Calculated properties

Formula; Symmetry; System; Method; Remark; Result
Cu_Ga near the a-Al₂O₃/a-InGaZnO₄ interface; -; 1.9 Å from interface 1 on the amorphous InGaZnO₄ side; r2SCAN; "one site in one model; one charge is only metastable; the glass itself may hold the carrier; includes a wider rearrangement of the stack; its depth differs with its charge; the same calculation in HSE06 missed its lab check"; +1/0 trap level above the valence band edge of amorphous InGaZnO₄ -0.35 eV
CH₂CCHC(CH₂)O* + O* → CH₂C(O)CHCCH* + OH* step on the (110) surface of Mo; -; -; harmonic transition-state theory on r2SCAN+rVV10//rev-vdW-DF2; the same calculation in rev-vdW-DF2 missed its lab check on barriers; log₁₀(k_−1/s⁻¹), reverse step, per site with θ = 1 for each reacting adsorbate, T = 300 °C 6.6
amorphous InGaZnO4 of low density (5.24 g/cm³); -; "In atom (neighbours O at 2.11, 2.16, 2.19 and 2.29 Å; H at 1.77 Å; nearest metal Zn at 3.12 Å; 1.77 Å from the defect) at interstitial H (charge -1; as H on metal; nearest metals In at 1.8 Å, In at 2.9 Å, Zn at 3.3 Å, In at 3.4 Å and Zn at 3.5 Å)"; r2SCAN; "not checked against measurements; a learned potential made the glass; usually not the lowest form at this charge; without the cell's charged background, about 0.2 eV higher per unit of positive charge; with the core hole its sign may differ"; "initial-state ΔBE(In 1s) vs. the In mean in the defect-free film -0.08 eV; initial-state ΔBE(In 1s) vs. the same atom without the defect -0.53 eV"
gas-phase reaction Al(OMe)3 + H2S → Al(OMe)2(SH) + MeOH; -; -; ωB97M(2)//PBE0-D3(BJ); not checked against measurements; ΔH_298K for the reaction 21.4 kJ mol⁻¹
gas-phase reaction SiCl3(CH2CH2CH3) + cyclo[NHSiH2NHSiH2] → SiCl2(CH2CH2CH3)(NHSiH2NHSiH2Cl); -; "second reactant: a molecular model of a silazane ring of two Si; surface modeled: silicon nitride"; ωB97X-D3(BJ); -; "d(Si-Cl) for the reacting bond of reactant 1 2.04 angstrom; Si–Cl Mayer bond order in the first reactant (reacting bond) 1.20; Si Hirshfeld charge (first reactant) 0.36 e"
cubic aluminum arsenide; -; erbium-for-aluminum substitution; r2SCAN; -; net atomic charge of Er from Bader analysis, defect charge state 0 1.71 e
gaseous ZnFBr⁺; -; doublet, cation of: bromofluorozinc; ωB97X-D3(BJ); -; "Hirshfeld atomic charge of Zn 0.81 e; Hirshfeld atomic charge of F -0.29 e; Hirshfeld atomic charge of Br 0.48 e; Zn Hirshfeld spin population 0.03; F Hirshfeld spin population 0.00; Br Hirshfeld spin population 0.97"
perovskite compound LaScO₃; -; (111) epilayer with 0% biaxial strain, sp. gr. P21/c; LDA; "not checked against measurements; functionals give different space groups"; "deformation energy vs. the unstressed lattice 3.4 meV per formula unit; average biaxial stress (+ tensile, − compressive) 1.1 GPa"
polar orthorhombic hafnium oxide; Pca2₁, orthorhombic; carbon-for-oxygen substitution, charge -1, spin 1/2, on the O site with 4 Hf at a mean 2.18 Å, about C1 symmetry, nucleus: O with 3 Hf at 2.02 to 2.16 Å, 2.84 Å from the atom with the most spin; HSE06; the electron may be partly the host's own; "isotropic hyperfine parameter a for ¹⁷O -6.23 MHz; anisotropic part b of the ¹⁷O hyperfine interaction (A∥ = a_iso + 2b) -2.50 MHz; nuclear quadrupole coupling constant of ¹⁷O 1.79 MHz; asymmetry parameter η 0.47; net spin within the atom's Voronoi cell 0.014 electrons; integrated s spin density inside the atomic PAW sphere 0.001 electrons"
the gas-phase reaction Ru(C6H6)(chd) → Ru(chd) + C6H6; -; chd: 1,3-cyclohexadiene; a collision-limit estimate on ωB97M(2)//PBE0-D3(BJ) with Lindemann falloff; "not checked against measurements; far from the other functionals"; common logarithm of an upper bound to k in s⁻¹ at 300 °C, N₂ bath gas at 100 Pa -13.4
gaseous SBr2; -; name: sulfur dibromide; ωB97M-V//ωB97X-D3(BJ); "not checked against measurements; spin-contaminated"; vertical detachment energy (VDE) of the anion 3.66 eV
bare Ir(111); -; Cl atom (bonded to 3 Ir of the surface) of reacted HCl (split into Cl (on Ir) and H (on Ir)), coverage 0.98 per nm²; r2SCAN+rVV10; other products may be lower; "Cl–Ir bond length to the surface 2.48 angstrom; z coordinate relative to the highest non-hydrogen atom of the slab without adsorbate 1.9 angstrom"